Computed values

[r2SCAN+rVV10] Cd2AsI (Pna2_1): heat of formation = -0.35 eV per atom
[r2SCAN+rVV10] SiP (P6_3/mmc): heat of formation = -0.17 eV per atom; vs measured: SiP (Cmc21): formation enthalpy = -61.9 kJ/mol (298 K)
[r²SCAN] Sn2BaNa6O6 (R-3): heat of formation = -1.57 eV per atom
[r²SCAN] Al2W2Ti3Hf (Pn-3m): heat of formation = -0.22 eV per atom
[r2SCAN+rVV10] RbPbF3 (R3c): heat of formation = -2.71 eV per atom
[HSE06] PaCu3Se4 (P-43m): heat of formation = -0.62 eV per atom
[r²SCAN] Ti8N7 (Fm-3m): heat of formation = -1.87 eV per atom
[PBE0] Ba3Si6O7C2N8 (P1): heat of formation = -1.86 eV per atom
[revTPSS] VTa2Si6 (C222): heat of formation = -0.62 eV per atom
[r2SCAN+U] HfMn2O6 (P-31m): heat of formation = -2.53 eV per atom
[r2SCAN+rVV10] In6Cu3TlSiTe13 (P1): heat of formation = -0.32 eV per atom
[r²SCAN] CuLi (Pm-3m): heat of formation = 0.09 eV per atom